We ran DFT (PBEsol) on the band of the Si-H stretch of SiH bonded to two Cl and Ge (one mode per cell) at the reacting site after the step SiH2Cl2(g) → SiHCl2* + H* (at the two atoms of one dimer (bare Ge and bare Ge)) on clean 2×1-reconstructed Si(001) surface (lateral cell size 2.4 nm²) (remark: not checked against measurements; the product may have lower forms; rough, from few k-points) and found that its sum of the two in-plane components of the infrared intensity per cell is 160 km/mol. When the band of the O-H stretch of OH bonded to three Hf (one mode per cell) at the reacting site after the step O-H* + HfCl4 → O-HfCl3* + HCl on OH-terminated monoclinic HfO2(001) (7.6 bridging OH nm⁻²) (lateral cell size 1.1 nm²) is calculated with DFT (PBEsol) (remark: not checked against measurements; the product may have lower forms), the integrated IR absorption intensity per cell, polarised along the surface normal is 0.1 km/mol. When the band of the rock of NH2 bonded to Si (one mode per cell) at the reacting site before the step N-HfCl3* + NH3 → N-HfCl2(NH2)* + HCl (earlier: HfCl4 binds at N-H and loses Cl as HCl) on β-Si3N4(0001) surface terminated with 6.0 NH2 and 6.0 NH per nm² (lateral cell size 1.5 nm²) is calculated with rev-vdW-DF2 (remark: not checked against measurements; less sure, as it couples to atoms that were held), the integrated IR absorption intensity per cell, polarised along the surface normal is 27 km/mol. We ran DFT (PBEsol) on the band of the O-H stretch of OH bonded to Si (2 modes per cell) at the reacting site before the step O-H* + Hf(NEtMe)4 → O-Hf(NEtMe)3* + HNEtMe on amorphous SiO2 with 4.1 OH per nm² (1.5 nm² cell) (remark: not checked against measurements; one small patch, and a learned potential made the glass) and found that its integrated IR absorption intensity per cell, polarised along the surface normal is 67 km/mol.